According to PBEsol ΔSCF on r2SCAN geometries, the Sr–N complex (Sr_Hf–N_O) in monoclinic HfO2 (charge -1, on the O site with 3 Hf at 2.04 to 2.14 Å, atom: N with 1 O at 1.54 Å, 3 Hf at 2.05 to 2.56 Å and 1 Sr at 2.68 Å, part of the defect) (remark: such values missed their lab check) has a core-level N 1s binding-energy shift (relative to N on O's site at charge -1) of 2.49 eV.
At the RPBE//rev-vdW-DF2 level, CHCHCCHCHCHCC* → CHCHCCCHCHCC* + H* on Rh(100) (remark: not checked against measurements) shows a reaction energy (each species adsorbed separately) of 0.16 eV.
According to LAK ΔSCF on r2SCAN geometries, an O atom (neighbours Zn at 1.93 Å (which has 2 O), Zn at 1.95 Å (4 O), Zn at 1.98 Å (4 O), Zn at 2.04 Å (4 O); 2.88 Å from the defect) at an O vacancy holding one H (charge -1; as H on metal; the missing O was bonded to 1 Ga and 3 Zn; nearest metals Zn at 1.5 Å, Ga at 1.7 Å, Zn at 2.0 Å, Zn at 2.3 Å and Ga at 3.4 Å) in amorphous oxide with a metal composition of In:Ga:Zn = 1:3:6 (remark: not checked against measurements; a learned potential made the glass; metals trap two of the electrons, and in HSE06 such forms are almost never as stable as charge +1; without the cell's charged background, about 0.2 eV higher per unit of positive charge) has a core-level O 1s binding-energy shift (relative to its element's mean in the defect-free film) of -0.98 eV.
At the LAK on r2SCAN geometries level, an O atom (bonded to 2 Ga and 1 Zn at 1.88 to 1.90 Å) in amorphous gallium zinc oxide with an atomic Ga:Zn ratio of 2:1 (undefected host, quenched structure no. 5) (remark: such values missed their lab check; a learned potential made the glass) shows a quadrupole coupling C_Q of ¹⁷O of 4.82 MHz.
According to r2SCAN+rVV10//rev-vdW-DF2, CH3/Ru(10-15) with 1.8 EtCp nm⁻² preadsorbed (periodic surface cell of 1.69 square nanometres) (remark: the same calculation in rev-vdW-DF2 missed its lab check on clean surfaces) has an adsorption energy (negative if bound) of -2.45 eV.
At the r2SCAN+rVV10//rev-vdW-DF2 level, the reaction Ru(acac)2(CO)2* → Ru(acac)(CO)2* + acac* on Al/Ru-terminated RuAl(110) (acac: acetylacetonate) (remark: this method puts whole depositions too far uphill; the slab's lower magnetic state isn't used) shows a reaction energy (each species adsorbed separately) of -1.44 eV.
According to HSE06-D3(BJ)//r2SCAN+rVV10, the etch reaction CuCl(s) + en(g) → CuCl(en)(g) (en = ethylenediamine) of bulk solid phase of CuCl in F-43m (remark: only r2SCAN+rVV10 has a lab check's verdict) has an overall reaction energy per atom removed of 0.63 eV.
According to r2SCAN on r2SCAN+rVV10 geometries, a surface O atom (bonded to H and Si, and to Hf of the adsorbate; 0.6 Å below the adsorbate-free surface's top heavy atom) beside intact adsorbed Hf(OEt)4 on SiO2 (amorphous, 4.1 surface OH per nm²) (coverage 0.34 × 10¹⁴ cm⁻²) (remark: one small patch, and a learned potential made the glass; the surface is metastable, as it has a lower form; at best metastable, as a reacted form is lower) has a Bader charge of O (ground state) of -1.45 e and a Bader charge of O (with the core hole, counting its charge) of -0.88 e.